Computed values

cubic SnTe (110) with a tetragonal AgInTe₂ (110) overlayer
functional: r2SCAN+rVV10
work of separation: 0.61 J m⁻²
d_min (film–substrate): 2.84 angstrom
interface dipole potential step ΔV: 0.10 eV

cubic Si (100) with a cubic KI (100) overlayer
functional: r2SCAN+rVV10
work of separation: 0.27 J m⁻²
d_min (film–substrate): 2.66 angstrom
interface dipole potential step ΔV: -1.09 eV

TaN (10-10) (P-6m2) with a cubic NdTe (100) overlayer
functional: r2SCAN+rVV10
work of separation: 1.75 J m⁻²
d_min (film–substrate): 2.55 angstrom
contact potential difference: -2.56 eV

monoclinic In₂Ge₂O₇ (010) with a cubic Co (111) overlayer
functional: r2SCAN+rVV10
remark: this method failed a lab check: work of separation
work of separation: 1.81 J m⁻²

orthorhombic Zn₂SnO₄ (001) [spinel (100)] with a cubic ThTe (100) overlayer
functional: r2SCAN+rVV10
remark: this method failed a lab check: work of separation
work of separation: 3.53 J m⁻²

P63/mmc Tb(10-10) on I4/mmm NbPd3(001)
functional: r2SCAN+rVV10
work of separation: 3.58 J m⁻²
d_min (film–substrate): 2.66 angstrom
contact potential difference: -0.97 eV

tetragonal TaMoN (001) with a tetragonal Pt₂Si (100) overlayer
functional: r2SCAN+rVV10
work of separation: 2.03 J m⁻²
d_min (film–substrate): 2.57 angstrom
contact potential difference: 2.66 eV

cubic Mg₂GeO₄ (110) with a rhombohedral BiFeO₃ (11-20) overlayer
functional: r2SCAN+rVV10
work of separation: 3.04 J m⁻²
d_min (film–substrate): 1.77 angstrom
interface dipole potential step ΔV: -0.38 eV

orthorhombic ZrO₂ (210) with a hexagonal Cr₂AlC (0001) overlayer
functional: r2SCAN+rVV10
remark: this method failed a lab check: work of separation
work of separation: 1.79 J m⁻²

Pmc21 AlInN2(010) [wurtzite (10-10)] on Cmcm Ta3N5(110)
functional: r2SCAN+rVV10
work of separation: 2.45 J m⁻²
d_min (film–substrate): 2.10 angstrom
interface dipole potential step ΔV: -0.90 eV

hexagonal Al₅C₃N (0001) with a tetragonal Ba₂Nb₅O₉ (001) overlayer
functional: r2SCAN+rVV10
remark: this method failed a lab check: work of separation
work of separation: 1.35 J m⁻²

cubic RbHgF₃ (110) with an orthorhombic Ca₃GeO (001) overlayer
functional: r2SCAN+rVV10
work of separation: 3.08 J m⁻²
d_min (film–substrate): 2.15 angstrom
interface dipole potential step ΔV: -3.07 eV